Simulation summary

Formula & Symmetry & Theory & Remark & Energy of formation [eV per atom] \\
\hline
Y2SiS & R-3m & WC & - & -1.48 \\
CdCu2Hg2Te5 & R3m & LDA & doubtful: it includes the strain energy of another functional's geometry & -0.05 \\
AgAl7 & P4/mmm & PET-OMAD-S (machine-learned potential) & - & 0.01 \\
Al2F9Sc & P-3m1 & r²SCAN & - & -3.99 \\
ordered Sb2Se2Te0.5S0.5 & P2/m & r²SCAN+D3(BJ) & - & -0.23 \\
Br2H5N & Imm2 & rVV10 & - & -0.55 \\
C2BrNO & P-1 & WC & doubtful: it includes the strain energy of another functional's geometry & 0.04 \\
C3CaCd2N6 & C2/m & AM05 & - & -0.27 \\
ordered Ge0.75Sn0.25S0.5Se0.5 & Cmmm & PBEsol & - & -0.27 \\
As2Ga3Sb & P3m1 & r²SCAN & - & -0.35 \\
Hg4SiGe3Te4 & P3m1 & r²SCAN+rVV10 & - & 0.06 \\
Hf2PZr2 & P-3m1 & LDA & - & -0.46 \\
CaCu2GeSe4 & I-42m & LDA & doubtful: it includes the strain energy of another functional's geometry & -0.59 \\
sodium zinc antimonide & F-43m & PBEsol & - & -0.15 \\
calcium scandate & Cmcm & r²SCAN+D3(BJ) & - & -3.75 \\
InSc2Zr & P4/mmm & r²SCAN & - & -0.31 \\
AlCTi2 & R3m & PBEsol & - & -0.75 \\
Cs2F5OTa & I4mm & vdW-DF-cx & - & -3.30 \\
B6V2W & P6/mmm & PET-OMAD-S (machine-learned potential) & - & -0.58 \\
Al4Co3Cu & P4/mmm & SevenNet-0 (machine-learned potential) & - & -0.53 \\
CaMgSe2 & R3m & optB88-vdW & doubtful: it includes the strain energy of another functional's geometry & -1.57 \\
ordered Mg0.4Zn0.6S0.2Se0.8 & R3m & PET-OMat-S (machine-learned potential) & - & -0.93 \\
Al2InP2Sb & I-4m2 & LDA & - & -0.29 \\
BaCoP2Rh & I-4m2 & HSE06 & - & -0.87 \\